Computed values

compound  case  functional  remark  result
amorphous InGaZnO4  In atom (neighbours O at 2.07, 2.08, 2.15, 2.17 and 2.18 Å; nearest metal In at 3.19 Å; 4.97 Å from the defect) at an O vacancy (charge +1; the missing O was bonded to 2 In, 1 Ga and 1 Zn; nearest metals In at 2.1 Å, In at 2.2 Å, Ga at 2.4 Å, Zn at 2.5 Å and In at 3.2 Å)  LAK on r2SCAN geometries  a learned potential made the glass; this form is never the stable one in HSE06  net s spin on the atom (in its PAW sphere) 0.001 electrons; net p spin on the atom (in its PAW sphere) 0.000 electrons; net d spin on the atom (in its PAW sphere) 0.000 electrons
amorphous In-Ga oxide (In:Ga = 1:1)  O atom (neighbours In at 2.14 Å (which has 6 O), In at 2.16 Å (4 O), In at 2.21 Å (5 O); 2.85 Å from the defect) at an O vacancy (charge +1; the missing O was bonded to 2 In and 1 Ga; nearest metals In at 2.1 Å, In at 2.3 Å, Ga at 3.3 Å, In at 3.4 Å and In at 3.6 Å)  LAK on r2SCAN geometries  a learned potential made the glass; it may ionize in a larger cell; this form is never the stable one in HSE06  net s spin on the atom (in its PAW sphere) 0.007 electrons; net p spin on the atom (in its PAW sphere) 0.052 electrons
amorphous phase of In-Ga-Zn-O with 1:2:1 cation stoichiometry  In atom (neighbours O at 2.06, 2.15, 2.15 and 2.35 Å; H at 1.86 Å; nearest metal Ga at 2.92 Å; 1.86 Å from the defect) at an O vacancy holding one H (charge 0; as H on metal; the missing O was bonded to 2 In and 1 Ga; nearest metals Zn at 1.7 Å, Ga at 1.9 Å, In at 2.4 Å, In at 2.5 Å and In at 3.8 Å)  LAK on r2SCAN geometries  a learned potential made the glass; it may ionize in a larger cell; this form is never the stable one in HSE06  net s spin on the atom (in its PAW sphere) 0.064 electrons; net p spin on the atom (in its PAW sphere) 0.053 electrons; net d spin on the atom (in its PAW sphere) 0.005 electrons